DFT results

We ran DFT-PBEsol on ordered Zr0.5Hf0.5O2 (space group Pnc2) and found that its calculated min. direct gap is 4.484 eV. When C3NV4 (space group Pm-3m) is calculated with GFN1-xTB (tight binding), the incompressibility is 208 GPa. When CuNb (space group P-6m2) is calculated with BLYP, the volume is 16.1 A^3/atom. When CoHf2Ni2Si4 (space group Imm2) (at 3 gigapascals) is calculated with DFT-r2SCAN, the volume is 14.9 A^3/atom. When Co4TaW (space group F-43m) is calculated with DFT-PBE, the crystal density is 13.48 g/cm^3, the mean nearest-neighbour (NN) spacing is 2.488 Å, the unit cell dimension a is 6.664 Å and the mean distance d_avg of the 16 nearest atoms from the W site is 2.793 Å. When Co3Ni2Cu (space group P-3m1) is calculated with DFT-PBE, the magnetic moment per atom is 1.03 μB/atom. We ran PBE+D3(BJ) on InS (space group P-6m2) (in the InSe lattice) and found that its reciprocal of the direction-averaged inverse hole effective mass is 0.234 mₑ. We ran DFT-PBEsol on a sheet of BiSbSe3 (uniaxial strain of -1% parallel to the shortest primitive vector) and found that its electron affinity (EA) is 4.96 eV. When CoF2 (space group P42/mnm) is calculated with DFT-PBE (remark: not the ground state), the min. optical phonon freq. at Γ (imag. as negative) is 78.98 1/cm. When a sheet of GeSSe (on the lattice of HfSSe) is calculated with WC (remark: doubtful), the electron affinity (EA) is 6.18 eV. We ran GW (G0W0 from PBE) on cubic O3SrZr (space group Pm-3m) and found that its calculated min. direct gap is 5.272 eV. When Au5Co3 (space group P4mm) is calculated with PET-OMat-S (machine-learned potential), the shear modulus (VRH average) is 27.26 GPa, the Hill-averaged Young's modulus is 76.88 GPa, the elastic stiffness constant C11 is 190.3 GPa, the elastic stiffness constant C12 is 112.2 GPa, the elastic stiffness constant C13 is 131.7 GPa and the elastic stiffness constant C33 is 153.4 GPa. We ran DFT-PBE on Ta (space group Im-3m) (+1% isotropic strain within the (001) plane) and found that its electronic density of states near the Fermi level (within about 0.2 eV) is 1.367 states/eV per atom, its mean carrier speed at the Fermi energy is 5.799 10⁵ m/s, its strain energy per atom is 2.496 meV atom⁻¹ and its ⟨σ∥⟩ (tension positive) is 2.325 GPa. When matlockite-type BrFSr (space group P4/nmm) is calculated with DFT-HSE06, the calculated energy band gap is 6.29 eV. We ran DFT-PBE on CoNiPt2V4 (space group Pm) and found that its volume is 13.3 A^3/atom. We ran Stillinger-Weber (force field) on Cd2ZnSe3 (space group P3m1) and found that its elastic stiffness constant C44 is 25.22 GPa, its polycrystalline Poisson's ratio ν (Hill average) is 0.279, its speed of sound (longitudinal, polycrystalline) is 4.173 km s⁻¹, its transverse elastic wave velocity in the polycrystal is 2.312 km s⁻¹ and its Debye temperature from elastic constants is 259.2 K.